First-principles data

Ru-Rh compound Ru₇Rh [P-6m2, #187] / DFT (PBEsol) / phonon-limited resistivity at 300 K 7.8 μΩ cm
W-Ru-Co compound WRuCo₂ [P4/mmm, #123] / DFT (PBEsol) / volume 12.1 Å³/atom
ZrNbB₄ (zirconium niobium boride) [Pmmm, #47], 1/1 superlattice / HISS+SOC / calculated band gap 0.00 eV
InB₄N₅ [I-4m2, #119] / r2SCAN meta-GGA / volume 7.4 Å³/atom
TiMoSSe3 [P3m1], +1.6% biaxial strain in the (0001) plane / HSE06+D3(BJ) / calculated band gap 0.00 eV
CuAlF₅ (copper aluminum fluoride) [Immm, #71] / HSE06 hybrid DFT / volume 11.5 Å³/atom
PtSe [R3m], +1% biaxial strain in the (0001) plane / PET-OMAD-S (machine-learned potential) / volume 19.0 Å³/atom
HfPtS₃Te [P3m1, #156] / rVV10 (remark: without LO-TO splitting) / top optical phonon 307 cm-1
AuNiO₂ (gold nickel oxide) [P6₃/mmc, #194] / r2SCAN meta-GGA (remark: without LO-TO splitting) / top optical phonon 614 cm-1
V-Ag-Ga compound VAgGa [P4/nmm, #129] / DFT-LDA / density of states within about 0.2 eV of the Fermi level 0.449 states/eV per atom
Nb-Sn compound Nb₅Sn [P2/m, #10] / PET-OMat-S (machine-learned potential) / volume 18.8 Å³/atom
SrLa₂TiO₆ (strontium lanthanum titanium oxide) [R-3, #148], using the CaLa₂TiO₆ cell parameters / evGW0@r2SCAN / calculated band gap 5.86 eV